Calculated properties

formula, case, functional, remark, result
OH-covered a-SiO2 with 4.1 OH sites per nm², "reaction O-SiH2Me* + H2O → O-SiHMe(OH)* + H2 (co-reactant's ligand exchange; following O-H* + SiH3Me → O-SiH2Me* + H2; the grafted Si is bonded to one O of the surface), 1.45 nm² supercell", transition-state theory on HSE06-D3(BJ)//r2SCAN+rVV10, r2SCAN+rVV10 missed its lab check on barriers; one patch of a glass that a learned potential made, "log10 of the gas-surface reaction rate per available site (s⁻¹) at a reactant partial pressure of 1 Torr and 100 °C -8.3; log10 of the gas-surface reaction rate per available site (s⁻¹) at a reactant partial pressure of 1 Torr and 200 °C -6.5; log10 of the gas-surface reaction rate per available site (s⁻¹) at a reactant partial pressure of 1 Torr and 300 °C -5.4; log10 of the gas-surface reaction rate per available site (s⁻¹) at a reactant partial pressure of 1 Torr and 400 °C -4.5; log10 k for the surface reaction of the adsorbed reactant (k in s⁻¹, 100 °C) -5.3; log10 k for the surface reaction of the adsorbed reactant (k in s⁻¹, 200 °C) -1.9"
LaF3(0001) surface, "ligand transfer F* + SiF2Cl2 → Cl* + SiF3Cl, which hands Cl to a top La atom (originally bonded to 9 F), 1.33 nm² surface cell", transition-state theory on r2SCAN+rVV10, this method missed its lab check on barriers; a higher saddle may lie on the way; other bonds change too; the saddle covers only a later part of the step, "base-10 logarithm of the forward rate per unoccupied site in s⁻¹, from the gas at 1 Torr, 150 °C 4.6; base-10 logarithm of the forward rate per unoccupied site in s⁻¹, from the gas at 1 Torr, 250 °C 3.8; base-10 logarithm of the forward rate per unoccupied site in s⁻¹, from the gas at 1 Torr, 350 °C 3.2; log10 k (k in s⁻¹) at 150 °C, starting from the adsorbed state 7.1; log10 k (k in s⁻¹) at 250 °C, starting from the adsorbed state 8.2; log10 k (k in s⁻¹) at 350 °C, starting from the adsorbed state 8.9"
β-Si3N4(0001) with 6.0 NH2 and 6.0 NH per nm², "etch step (*N)GeF3 + HF(g) → *NH + GeF4(g) (HF breaking the last Ge-N back bond; once the site has reacted with 2 HF; Ge in place of the reacting Si atom; the site also has a dative bond to *NH; the site also has a dative bond to *NH2), 1.50 nm² cell", transition-state theory on HSE06-D3(BJ)//r2SCAN+rVV10, r2SCAN+rVV10 missed its lab check on barriers; a higher saddle may lie on the way; other bonds change too; the reference surface relaxed to a lower form, log10 of the forward rate per vacant site (s⁻¹) from the gas at a reactant partial pressure of 1 Torr and 250 °C -6.5; log10 of the forward rate per vacant site (s⁻¹) from the gas at a reactant partial pressure of 1 Torr and 600 °C -2.3; log₁₀ of the surface reaction rate constant k (s⁻¹) from the adsorbed state at 25 °C -14.7; log₁₀ of the surface reaction rate constant k (s⁻¹) from the adsorbed state at 250 °C -2.4; log₁₀ of the surface reaction rate constant k (s⁻¹) from the adsorbed state at 600 °C 4.2
otherwise H-covered Si(001)-2×1, "reaction GeCl4(g) → GeCl3* + Cl* (dissociative adsorption) at neighbouring atoms of two dimers in one row (bare Si and bare Si), 2.36 nm² cell", transition-state theory on HSE06-D3(BJ)//r2SCAN+rVV10, r2SCAN+rVV10 missed its lab check on barriers; a lower path may exist, "log10 of the rate in s⁻¹ per unoccupied site for gas-phase reactant at 1 Torr crossing the barrier at 400 °C 3.7; log10 of the rate in s⁻¹ per unoccupied site for gas-phase reactant at 1 Torr crossing the barrier at 600 °C 3.3; log10 of the rate in s⁻¹ per unoccupied site for gas-phase reactant at 1 Torr crossing the barrier at 800 °C 3.1; log10 of the rate in s⁻¹ per unoccupied site for gas-phase reactant at 1 Torr crossing the barrier at 1000 °C 3.0; log10 k (s⁻¹) for barrier crossing from the adsorbed state, 400 °C 11.0; log10 k (s⁻¹) for barrier crossing from the adsorbed state, 600 °C 11.3"